formula  symmetry  case  functional  remark  E_surf [J m-2]
Ti8CN4 (100) surface  P-4m2, tetragonal  -  GGA-PBEsol  -  1.91
α'-Sr2SiO4 (011) surface  -  -  r²SCAN  -  0.94
Ni3RuGe2  Pmc21  (130) surface, no spin  r²SCAN  -  1.87
Ga4NiTb (010) surface  Cmcm, orthorhombic  spin polarization neglected  r²SCAN  -  1.17
Zr5Sb3N  P63/mcm  (11-22) surface  r²SCAN  -  1.06
Tm4Li3Te8 (10-11) surface  P-3m1, trigonal  -  r2SCAN+rVV10  -  0.52
Y4O (100) surface  C2/c, monoclinic  -  r2SCAN+rVV10  -  0.96
Pd5Se4 (001) surface  P21/c, monoclinic  -  r²SCAN  -  0.57
Ru2CuO6 (10-10) surface  P321, trigonal  -  r²SCAN  -  1.10
Fe8MnTa3 (10-10) surface  P3m1, trigonal  -  r²SCAN  -  2.77
MoLaO4 (010) surface  C2/c, monoclinic  -  r2SCAN+U  -  0.74
ZrPbTl2S4 (40-1) surface  C2/c, monoclinic  -  r²SCAN  -  0.27
Pd8YBaB2 (10-13) surface  P6/mmm, hexagonal  -  r²SCAN  -  1.36
L12 Ni3Ge  Pm-3m  (111) surface  r²SCAN  -  1.81
Mn6GeSi (001) surface  P4/mmm, tetragonal  -  r²SCAN  -  1.78
Ta3Sc2Ge4 (011) surface  P21/c, monoclinic  -  r²SCAN  -  1.89
CsCl-type BeCu (211) surface  -  -  r²SCAN  -  2.18
SnAl2O4 (011) surface  Ama2, orthorhombic  -  r²SCAN  may be polar  1.24
Sn7RhAg16Te8S16 (100) surface  P1, triclinic  -  r2SCAN+rVV10  -  0.41
Al3CuHf2 (0001) surface  R-3m, rhombohedral  -  r²SCAN  -  2.04
Lu2Pb2O7 (111) surface  Fd-3m, cubic  -  r²SCAN  may be polar  0.94
Ir3PdCs12F28 (110) surface  Immm, orthorhombic  -  r²SCAN  may be polar  0.28
ZnK2Br4 (011) surface  P21/m, monoclinic  -  r2SCAN+rVV10  -  0.17
Sr4MnTi3O12  Im-3m  (411) surface  r²SCAN  -  1.25
SnPu2 (11-20) surface  P63/mmc, hexagonal  -  r²SCAN  -  0.92
PtSbTe (210) surface  P213, cubic  -  r²SCAN  -  0.50
MoNb2Hf (310) surface  Fm-3m, cubic  -  r²SCAN  -  2.28
In2AgLiTe4 (110) surface  I-4, tetragonal  -  r2SCAN+rVV10  -  0.41
FeVZr (120) surface  Amm2, orthorhombic  -  r²SCAN  -  2.34
MgLu2Te4 (10-1) surface  P2/m, monoclinic  -  r2SCAN+rVV10  -  0.50
Pd4B (021) surface  C2/c, monoclinic  -  r²SCAN  -  1.56
MoW17Zn18N36 (10-11) surface  P-6m2, hexagonal  -  r²SCAN  may be polar  2.28